- magnesium cyanamide (R-3m), lead replacing magnesium (Pb_{Mg}), x_Pb = 12.5%: PBEsol calculated largest eigenvalue gap in the neighborhood of the Fermi level 2.818 eV, calculated gap between the highest occupied and lowest unoccupied levels 2.818 eV